When MoF on C/Mo(110) at an C precoverage of 8.9 atoms/nm² (1.12 nm² cell) is calculated with optB88-vdW//rev-vdW-DF2 (remark: the same calculation in rev-vdW-DF2 missed its lab check on clean surfaces; the surface itself rearranges; the layer rearranges into a higher form than its reference, and a lower one may exist; the layer has a lower arrangement that the search missed; may include a further rebuilding of the surface), the energy of formation from Mo(s), HF(g) and H<sub>2</sub>(g) is -1.67 eV and the E<sub>ads</sub> − E<sub>ads</sub>(clean surface), positive if weaker is -1.18 eV.